Simulation summary

In2GaAlO6 (R3), +1% biaxial strain in the (0001) plane
functional: RPBE
electron effective mass: 0.20 m_e